First-principles data

monoclinic La₃Ag₃Al₂ [P2₁/m] | DFT-r2SCAN (remark: the magnetic order is undecided) | maximum on-site magnetic moment: 0.15 μ_B | magnetic polarization J: 0.02 T | abs((N_↑ − N_↓)/(N_↑ + N_↓)) at EF: 4 %
rhombohedral Ti₂Ru₂Si [R3m] | DFT-r2SCAN | maximum on-site magnetic moment: 1.03 μ_B | magnetic polarization J: 0.17 T | abs((N_↑ − N_↓)/(N_↑ + N_↓)) at EF: 100 % | ferromagnetic stabilization energy relative to the lowest competing magnetic order: 14 meV per magnetic atom